Simulation summary

formula  functional  remark  result
carbon(100) [Fd-3m]/vanadium nitride (100) [Fm-3m] interface  r2SCAN+rVV10  carriers leaked into the film; this method missed its lab check  ion-clamped dielectric constant of the film perpendicular to its plane 5.82
CdSe0.1875S0.8125/ZnTe0.75S0.25 heterostructure, (001) orientation, at the in-plane lattice constant of InP  HSE06 with spin–orbit coupling  -  conduction band offset of ZnTe0.75S0.25 with respect to CdSe0.1875S0.8125 1.020 eV; valence band offset of CdSe0.1875S0.8125 with respect to ZnTe0.75S0.25 -1.104 eV; calculated band gap of CdSe0.1875S0.8125 1.905 eV; calculated band gap of ZnTe0.75S0.25 1.821 eV
interface between largely disordered Ti3Ni and a-Al2O3  r2SCAN meta-GGA  a learned potential made the glass  Φ_m of the separated electrode 3.452 eV; W_sep (unrelaxed) 4.111 J/m2
bismuth(0001) on a Co-terminated FeSi-structured cobalt monosilicide (111) substrate  r2SCAN+rVV10  -  interfacial cleavage energy 1.03 J/m2; Young–Dupré contact angle 0 degrees; interlayer distance at the interface 1.64 Å
single-layer germanium monosulfide/titanium nitride (110) interface  r2SCAN+rVV10  the sheet didn't stay whole  W_ad (unrelaxed) 3.035 J/m2; equilibrium interlayer distance d_eq 2.057 Å; contact work function 3.056 eV; vacuum level with the sheet relative to that without it 1.495 eV
SrPd5(10-10) [P6/mmm]/silicon carbide (110) [F-43m] stack  r2SCAN+rVV10 with HSE06 band edges  this method failed a lab check: a barrier's change between two metals on one substrate  n-type Schottky barrier height 0.74 eV; p-type Schottky barrier height 1.49 eV
ScAl3N4(010) [Cm]/gold(111) [Fm-3m] interface  r2SCAN+rVV10  an idealized interface; this method failed its lab check  clamped-ion inverse interface capacitance -1.5 m²/F; interface contribution to EOT (frozen ions) -0.5 Å
tantalum disilicide (0001) [P6_422]/cobalt(0001) [P6_3/mmc] interface  r2SCAN+rVV10  -  work of separation (WoS) 4.42 J/m2; shortest distance across the interface 2.25 Å; contact potential difference -0.72 eV